First-principles data

Compound; Space group; Case; Theory; Remark; Result
orthorhombic LiSb₃O₄Cl₂; #38; (100) in-plane biaxial strain of +1%; r²SCAN+rVV10; -; "elastic strain energy 1.523 meV/atom; average in-plane stress (tensile positive) 1.479 GPa"
ZnSnSb2; I-42d; +3.6% biaxial strain in the (001) plane, other dimensions held; PET-OMAD-S (machine-learned potential); -; "elastic strain energy 23.00 meV/atom; average in-plane stress (tensile positive) 3.029 GPa"
monoclinic Cs₂Ac₂SeS₃; #6; ε = +1.6% along [100], all other strain components zero; PET-MAD-S 1.6 (machine-learned potential); -; "elastic strain energy 1.880 meV/atom; uniaxial stress (tension positive) 1.077 GPa"
η-AuSn₄; #68; (010) in-plane biaxial strain of -1.6%; HISS+SOC; doubtful; elastic strain energy 3.805 meV/atom
β-Ga2O3; C2/m; +2% uniaxial strain along [010], other dimensions held; PBEsol; -; "elastic strain energy 4.214 meV/atom; uniaxial stress (tension positive) 6.277 GPa"
V2MoO8; Cmm2; +1% uniaxial strain along [100]; PBEsol; -; "elastic strain energy 0.892 meV/atom; uniaxial stress (tension positive) 2.214 GPa"
B3 beryllium telluride; -; (111) in-plane biaxial strain of +0.5%; TM; -; "elastic strain energy 0.493 meV/atom; average in-plane stress (tensile positive) 0.720 GPa"
hexagonal Ti₂Se; #194; (0001) in-plane biaxial strain of -1.2%; SevenNet-l3i5 (machine-learned potential); -; "elastic strain energy 2.635 meV/atom; average in-plane stress (tensile positive) -1.996 GPa"
hexagonal RbIn₂TlSe₄; #187; (101̄0) in-plane biaxial strain of +2%; PBEsol; -; "elastic strain energy 4.653 meV/atom; average in-plane stress (tensile positive) 1.342 GPa"
rhombohedral ScAgSe₂; #160; +1.5% strain applied along the [0001] axis; MS-B86bl; -; "elastic strain energy 1.400 meV/atom; uniaxial stress (tension positive) 1.319 GPa"
α-NaFeO2-type SrHfN₂; #166; (0001) in-plane biaxial strain of -1%; LDA; -; "elastic strain energy 3.505 meV/atom; average in-plane stress (tensile positive) -4.141 GPa"
monoclinic Ag₂Sc₂S₃Se; #5; (001) in-plane biaxial strain of -1%; PET-OMAD-S (machine-learned potential); -; "elastic strain energy 0.665 meV/atom; average in-plane stress (tensile positive) -0.434 GPa"
monoclinic ordered In₀.₅Al₀.₅Cl₃; #5; (001)-plane biaxial strain: +1%, cell clamped out of plane; PET-MAD-S 1.6+D3(BJ) (machine-learned potential); -; "elastic strain energy 1.211 meV/atom; average in-plane stress (tensile positive) 0.786 GPa"
tetragonal TiZnBi; #139; shear strain of +5.4% between the [110] and [001] directions; PET-OMat-S (machine-learned potential); -; "elastic strain energy 5.713 meV/atom; tangential stress 1.726 GPa"
calcite-type gallium borate; -; +1.6% strain applied along the [0001] axis; PET-MAD-S 1.6 (machine-learned potential); -; "elastic strain energy 1.714 meV/atom; uniaxial stress (tension positive) 3.956 GPa"
hexagonal Co₃Si; #194; -2.4% strain applied along the [0001] axis; GFN1-xTB (tight binding); -; "elastic strain energy 5.631 meV/atom; uniaxial stress (tension positive) -7.774 GPa"
Rb3NaAuICl2; Pm; +0.75% shear strain between [100] and [010]; PBEsol+D3; -; "elastic strain energy 0.048 meV/atom; tangential stress 0.058 GPa"
delafossite silver indium oxide; -; -1% strain applied along the [112̄0] axis; MACE-MPA-0 (machine-learned potential); -; "elastic strain energy 0.527 meV/atom; uniaxial stress (tension positive) -1.092 GPa"
K4IBrCl2F4; Amm2; -3% biaxial strain in the (001) plane; rev-vdW-DF2; -; "elastic strain energy 6.756 meV/atom; average in-plane stress (tensile positive) -1.392 GPa"
orthorhombic B₃NP₂; #44; +3% strain applied along the [010] axis; r2SCAN; -; "elastic strain energy 12.58 meV/atom; uniaxial stress (tension positive) 13.86 GPa"
In2AlP2As; P3m1; -4.5% biaxial strain in the (0001) plane, other dimensions held; TM; -; "elastic strain energy 58.51 meV/atom; average in-plane stress (tensile positive) -9.328 GPa"
tetragonal tantalum phosphide (TaP); #109; (001)-plane biaxial strain: +1.6%, cell clamped out of plane; r2SCAN; -; "elastic strain energy 13.00 meV/atom; average in-plane stress (tensile positive) 7.995 GPa"
monoclinic ordered HfS₁.₅Se₀.₅; #6; (100) in-plane biaxial strain of -0.75%; PET-MAD-S 1.6+D3(BJ) (machine-learned potential); -; "elastic strain energy 1.273 meV/atom; average in-plane stress (tensile positive) -1.178 GPa"
B20 RuGe; #198; ε = +2% along [111], all other strain components zero; PBEsol; -; "elastic strain energy 5.937 meV/atom; uniaxial stress (tension positive) 6.673 GPa"